| Crystal | Space group | System | Functional | Remark | E_surf [J m⁻²] |
|---|---|---|---|---|---|
| ZrNbMn4 | P-3m1 | (10-10) surface, 12.5 Å film | PET-OMat-S (machine-learned potential) | - | 2.38 |
| Ni6In2N | Fm-3m | (111) surface, 4.3 Å film | LDA | doubtful: it includes the strain energy of another functional's geometry | 1.80 |
| (010)-oriented LaRu₂B₂ surface | Fddd, #70 | 6.8 Å thick | PBEsol | - | 2.18 |
| (110)-oriented Y₄Ag₃Zn surface | P4/mmm, #123 | 10.1 Å thick | PET-OMat-S (machine-learned potential) | - | 0.87 |
| Ni5Ge | C2/m | (100) surface, 11.0 Å film | HISS | doubtful: it includes the strain energy of another functional's geometry | 1.24 |
| (110)-oriented Nb₂RhAu₂ surface | Immm, #71 | 9.3 Å thick | HISS+SOC | doubtful: it includes the strain energy of another functional's geometry | 1.90 |
| (010)-oriented Cs₂OsO₂F₄ surface | C2/m, #12 | 9.5 Å thick | SevenNet-0 (machine-learned potential) | - | 0.30 |
| (110)-oriented PtAg₅ surface | P4/mmm, #123 | 6.0 Å thick | r2SCAN+SOC | doubtful: it includes the strain energy of another functional's geometry | 1.19 |